DFT results

layered hexagonal AlN, (101̄0) surface, 14.3 Å film; PBE; ionization potential: 4.61 eV [observed: AlN (P63mc): ionisation energy = 9.5 eV (air-exposed epitaxial film, unchanged after sputter and anneal, synchrotron ARUPS)]
PbCaI₄ in P2/m, monoclinic; PBEsol+D3(BJ); highest Γ-point phonon frequency of the simulation cell: 213.0 cm-1; enthalpy of mixing ΔH_mix from the P3̄m1 end members PbI₂ and CaI₂: 0.573 meV atom⁻¹
Ge₂SiN₄ in Cc, monoclinic, neutral Ge-site vacancy (site 2 of 2), 28-atom cell; PBEsol; calculated largest energy gap near the Fermi level: 1.865 eV; calculated energy gap between occupied and unoccupied states: 0.000 eV
W3GeSi5 in Fmm2; MACE-MPA-0 (machine-learned potential) (remark: without LO-TO splitting); ω_max(Γ): 394 cm-1
CaCuP in P63/mmc, (11-20) surface, 8.0 Å film; PBEsol; CBM depth below vacuum: 2.91 eV
Al4BAs5 in Cm, neutral As vacancy (site 2 of 5), 30-atom cell, from the pure elements; PBE (remark: doubtful); E_form: 2.86 eV
PdNiAl3 in P3m1; LDA; length of lattice vector a: 4.067 Å; unit-cell parameter c: 5.001 Å; ρ: 5.703 g/cm³; mean NN distance: 2.455 Å; minimum interatomic distance: 2.424 Å
ReMoS₄ in Pmmn, orthorhombic, nanosheet, 2 layers; PBE+D3(BJ); energy of cleavage: 0.60 J/m^2